First-principles data

We ran rev-vdW-DF2 on the band of the twist of BH2 bonded to two Ge (one mode per cell) at the reacting site after the step BH3(g) → BH2* + H* (at the two atoms of one dimer (bare Ge and bare Ge)) on clean Si(001)-(2×1) surface (2.4 nm² cell) (remark: not checked against measurements; the product may have lower forms) and found that its infrared intensity I_⊥ (per cell, field perpendicular to the surface plane) is 0.0 km/mol. When the reaction F* + HfCl4 → Cl* + HfFCl3 on amorphous SiO2 with 4.1 × 10¹⁴ F atoms/cm² (1.45 nm² cell, gas at 10 Pa) is calculated with transition-state theory on ωB97M-V//r2SCAN+rVV10 (remark: r2SCAN+rVV10 missed its lab check on sticking probabilities; an unconfirmed saddle; one patch of a glass that a learned potential made; the slab has a lower form; with estimated vibrations), the Arrhenius activation energy at 250 °C, relative to the adsorbed state is 0.97 eV, the base-10 logarithm of the unimolecular rate constant from the adsorbed state in s⁻¹ at 250 °C is 2.9, the common logarithm of the rate coefficient for the reverse process (per second) at 250 °C is 8.2 and the log10 of the reaction probability at 250 °C is -8.2. When the gas-phase dissociative electron attachment e⁻ + MnCp(OH) → Mn(OH) + Cp⁻ is calculated with ωB97M-V//ωB97X-D3(BJ) (remark: not checked against measurements), the minimum energy thermochemically required for the reaction at 0 K is 1.56 eV. When the aqueous [Zn(SO3)(H2O)5] complex (octahedral, singlet, ligand bound by 1 O; ligand, in any protonation state: sulfite) is calculated with B3LYP-D4/C-PCM with no outer waters, the internuclear distance between the most positively charged H and the O bonded to it is 0.971 Å, the ZPVE is 350.3 kJ mol⁻¹ and the Zn coordination number is 6. When an O atom (bonded to 3 In; 3.14 Å from the defect) at an O vacancy (charge +2; the missing O was bonded to 2 In and 1 Zn; nearest metals In at 2.2 Å, Zn at 2.3 Å, In at 2.4 Å, Ga at 3.2 Å and In at 3.5 Å) in low-density amorphous InGaZnO4 (4.75 g/cm³) is calculated with r²SCAN (remark: not checked against measurements; a learned potential made the glass; includes a lasting rearrangement of the glass; without the cell's charged background, about 0.2 eV higher per unit of positive charge; with the core hole its sign may differ), the initial-state O 1s core-level binding energy shift relative to the O average in the defect-free film is 0.22 eV and the ΔE_B(O 1s, initial state) with respect to the same site in the defect-free cell is 0.28 eV. When the gas-phase dissociative electron attachment e⁻ + GaMe(OMe)2 → GaMe(OMe)⁻ + OCH3 is calculated with ωB97M-V//ωB97X-D3(BJ) (remark: not checked against measurements), the minimum energy thermochemically required for the reaction at 0 K is 2.33 eV. We ran LAK + Boltzmann transport with a constant mean free path on ScCu4In (F-43m) (r2SCAN structure) (remark: not checked against measurements) and found that its relative resistivity change in a transverse magnetic field (orbital effect, averaged over three axes, B times mean free path of 100 T nm) is 3.0 %, its relative resistivity change in a transverse magnetic field (orbital effect, averaged over three axes, B times mean free path of 1000 T nm) is 170 %, its orbital LMR at B × MFP = 100 T nm (mean of three axes) is 0.23 % and its orbital LMR at B × MFP = 1000 T nm (mean of three axes) is 3.5 %. We ran HISS on a N_Si center in beta-Si3N4 (P63/m) (net spin 1 μB at charge -4 and 0 μB at charge -5) (remark: one charge is never the lowest (negative U); the same atoms are lower as another defect; an unsure charge correction; the carrier changes its orbital on the way; such barriers missed their lab check, and real ones can be far lower) and found that its classical thermal barrier for electron capture from the 1D configuration-coordinate model, starting charge state -4 is 0.00 eV, its Marcus barrier height for electron trapping at the defect with charge -4 is 0.01 eV and its activation barrier for capture of a hole at charge -5, Marcus model is 2.26 eV.